Compound	Symmetry	Case	Method	Remark	Result
GeC3	P-4m2	-	GFN1-xTB (tight binding)	-	elastic stiffness c33 583.8 GPa; elastic stiffness c44 230.4 GPa; Poisson's ratio (Hill) 0.220; empirically predicted hardness HV 30.37 GPa; longitudinal sound speed in the polycrystalline material 10.34 km/s; vt (polycrystal) 6.200 km/s
Ga4TeSe3	P3m1	-	PET-OMAD-S+D3(BJ) (machine-learned potential)	without LO-TO splitting	ω_max(Γ) 301 cm⁻¹
sulvanite copper niobium sulfide	-	-1% uniaxial deformation along [001]	DFT-PBEsol	-	me* 1.16 m0
LaLuAl2O6	I-42m	-0.75% biaxial strain in the (001) plane	PET-OMat-S (machine-learned potential)	-	strain energy 1.163 meV per atom; mean in-plane normal stress in the tension-positive convention -2.382 GPa
CdCe2PbPt2	#8	-	MACE-MPA-0 (machine-learned potential)	-	modulus of rigidity (Hill average) 22.18 GPa; isotropic Young's modulus in the Voigt–Reuss–Hill (VRH) scheme 59.60 GPa
CoPt3Si8Ti4	#6	-	DFT-PBE	-	average volume per atom 15.3 Å³ per atom
C2Ge2Si3Sn	#8	-	DFT (LDA)	-	N(E) within ~0.2 eV of EF 0.239 states/eV per atom
Mn6Se5Te	#155	-	DFT-PBEsol	doubtful: it includes the strain energy of another functional's geometry	heat of formation -0.38 eV atom⁻¹
Mo3S4Se4W	#156	uniaxial strain ∥ [11-20]: +3%, transverse dimensions constant	PBE+D3(BJ)	-	average nearest-neighbour interatomic distance 2.454 Å; smallest first-neighbour distance of molybdenum 2.403 Å; largest Mo–ligand distance in the first coordination shell 2.539 Å
Fe3Hf2P2Si2	#64	-	DFT-PBE	-	heat of formation -0.75 eV atom⁻¹
Fe4Co3Pt	P4/mmm	on the lattice of Fe4Co3Ni	DFT-PBE	-	average nearest-neighbour interatomic distance 2.436 Å; average distance from the Pt site to its 8 nearest neighbors 2.516 Å
AlCeGe	#109	+1.5% uniaxial deformation along [100]	SevenNet-l3i5 (machine-learned potential)	-	strain energy 1.132 meV per atom; σ (uniaxial, tension positive) 1.097 GPa
RuFe	Cm	-	MACE-MPA-0 (machine-learned potential)	-	B0 181 GPa
hexagonal lanthana	#164	+1% uniaxial deformation along [11-20]	DFT-PBEsol	-	average strain perpendicular to the loading direction -0.413 %
CSi9	#119	-	PET-OMAD-S (machine-learned potential)	-	average volume per atom 17.8 Å³ per atom
O6Pb2SnZr	#123	-	DFT-PBEsol	-	average volume per atom 13.9 Å³ per atom